Task: estimate the r2SCAN result for ZrNb4Mn5 (P4/mmm, #123).
Answer: electrons per atom (filled shells, Zr 4d) 3.3, band centre from the Fermi level (filled shells, Zr 4d) -1.87 eV, electrons per atom (filled shells, Nb 4d) 4.3, band centre from the Fermi level (filled shells, Nb 4d) -2.73 eV, electrons per atom (filled shells, Mn 3d) 5.8 and band centre from the Fermi level (filled shells, Mn 3d) -2.27 eV

Q: What does r2SCAN+rVV10 give for Ba6Si2I3Br (C2/m, #12)?
A: The electrons per atom (filled shells, Br 4p) is 5.8 and the band centre from the Fermi level (filled shells, Br 4p) is -5.75 eV.

Q: What does r2SCAN+U give for TlNp2Br8 (P-1)?
A: The electrons per atom (filled shells, Br 4p) is 5.3 and the band centre from the Fermi level (filled shells, Br 4p) is -2.06 eV.

Task: estimate the r2SCAN result for Ti3RhPdIn3 (P-6, #174).
Answer: electrons per atom (filled shells, Ti 3d) 2.8, band centre from the Fermi level (filled shells, Ti 3d) -2.00 eV, electrons per atom (filled shells, Rh 4d) 8.3, band centre from the Fermi level (filled shells, Rh 4d) -3.51 eV, electrons per atom (filled shells, Pd 4d) 9.2 and band centre from the Fermi level (filled shells, Pd 4d) -3.83 eV

Q: What does r2SCAN+rVV10 give for TaPt2Se3 (P21/m, #11)?
A: The electrons per atom (filled shells, Pt 5d) is 8.8, the band centre from the Fermi level (filled shells, Pt 5d) is -3.56 eV, the electrons per atom (filled shells, Ta 5d) is 3.9, the band centre from the Fermi level (filled shells, Ta 5d) is -3.48 eV, the electrons per atom (filled shells, Se 4p) is 4.3 and the band centre from the Fermi level (filled shells, Se 4p) is -3.77 eV.

Q: What does r2SCAN give for Ba4GaIr2O10 (Cmc21, #36)?
A: The electrons per atom (filled shells, Ba 5p) is 5.9, the band centre from the valence band top (filled shells, Ba 5p) is -11.79 eV, the electrons per atom (filled shells, Ga 4s) is 0.5, the band centre from the valence band top (filled shells, Ga 4s) is -6.61 eV, the electrons per atom (filled shells, Ga 4p) is 0.7 and the band centre from the valence band top (filled shells, Ga 4p) is -4.49 eV.

Task: estimate the r2SCAN+rVV10 result for C12H8MnN10 (P-1).
Answer: electrons per atom (filled shells, H 1s) 0.6 and band centre from the valence band top (filled shells, H 1s) -7.14 eV

Task: estimate the r2SCAN result for Rh3CuIn2 (P4/mmm, #123).
Answer: electrons per atom (filled shells, Rh 4d) 8.5, band centre from the Fermi level (filled shells, Rh 4d) -2.15 eV, electrons per atom (filled shells, Cu 3d) 9.7, band centre from the Fermi level (filled shells, Cu 3d) -2.24 eV, electrons per atom (filled shells, In 5s) 1.0 and band centre from the Fermi level (filled shells, In 5s) -6.64 eV

Task: estimate the r2SCAN+U+rVV10 result for MnVBr4 (P2/m, #10).
Answer: electrons per atom (filled shells, Mn 3d) 5.2, band centre from the valence band top (filled shells, Mn 3d) -4.04 eV, electrons per atom (filled shells, V 3d) 3.7, band centre from the valence band top (filled shells, V 3d) -0.84 eV, electrons per atom (filled shells, Br 4p) 5.5 and band centre from the valence band top (filled shells, Br 4p) -3.16 eV

Q: What does r2SCAN give for HfNb2Fe9 (R-3m, #166)?
A: The electrons per atom (filled shells, Hf 5d) is 3.1, the band centre from the Fermi level (filled shells, Hf 5d) is -2.59 eV, the electrons per atom (filled shells, Nb 4d) is 4.3, the band centre from the Fermi level (filled shells, Nb 4d) is -2.63 eV, the electrons per atom (filled shells, Fe 3d) is 6.8 and the band centre from the Fermi level (filled shells, Fe 3d) is -2.67 eV.

Q: What does r2SCAN give for Sr2MgIr4Ga3 (P-4m2, #115)?
A: The electrons per atom (filled shells, Ir 5d) is 8.4, the band centre from the Fermi level (filled shells, Ir 5d) is -2.05 eV, the electrons per atom (filled shells, Ga 4s) is 1.3, the band centre from the Fermi level (filled shells, Ga 4s) is -6.78 eV, the electrons per atom (filled shells, Ga 4p) is 2.3 and the band centre from the Fermi level (filled shells, Ga 4p) is -3.07 eV.

Task: estimate the r2SCAN result for Sc4AsS2 (Cmcm, #63).
Answer: electrons per atom (filled shells, S 3p) 4.7 and band centre from the Fermi level (filled shells, S 3p) -5.62 eV